Simulation summary

[PBEsol ΔSCF on r²SCAN+rVV10 geometries] hydroxyl-covered monoclinic HfO2(-111) with OH densities of 2.3 nm⁻² (terminal) and 2.3 nm⁻² (bridging), surface Hf atom (bonded to 7 O; 1.6 Å below the adsorbate-free surface's top heavy atom) beside intact adsorbed CO, adsorbed at a surface density of 0.76 × 10¹⁴ per cm² (remark: its lab check passed, but had no case like this; its calibration, in a metal, may not carry over; less sure for a transition metal in a compound): core-level Hf 4f7/2 binding energy (from the vacuum level of the adsorbate-free surface, calibrated to one measured line) = 21.28 eV